Simulation summary

## free-standing (100) slab of antipolar orthorhombic (Pbca) ZrO2 with 6 cation layers, indexed on a 10.1 × 5.3 × 5.1 Å cell, with 2 H2O taken up on each face per 27 Å² cell
PBEsol on r²SCAN+rVV10 geometries results
remark: the same calculation in r2SCAN+rVV10 missed its lab check; the bare film is only metastable
total-energy change on adsorption per H2O added to the pristine slab (negative if stabilizing): -1.564 eV

## substrate-free Hf0.5Zr0.5O2 film 6 cation layers thick, cut parallel to the (001) plane of the tetragonal P42/nmc crystal, indexed on a 3.6 × 3.6 × 5.2 Å cell, Hf and Zr in alternate planes, with 2 × (O replaced by 2 F) on each face per 26 Å² cell
one-shot HSE06 on r²SCAN+rVV10 orbitals and geometries results
remark: not checked against measurements; the bare film is only metastable; it may have no barrier to the lower form; only metastable
surface reaction energy for HF on the bare film, per O swapped for 2 F with H2O eliminated (negative if downhill): -1.703 eV
change in ionization potential relative to the bare film (from the bulk VBM, averaged over both surfaces): 0.50 eV